Computed values

the [TaO(C2H4NO2)2(OH)2]⁻ anion in water (pentagonal bipyramidal, singlet, ligand bound by 2 amine N and 2 carboxyl O; ligand, in any protonation state: glycinate) was studied in ωB97M-V/SMD//B3LYP-D4 with 12 explicit outer waters, where its total IAO charge on the outer water molecules equals -0.45 e.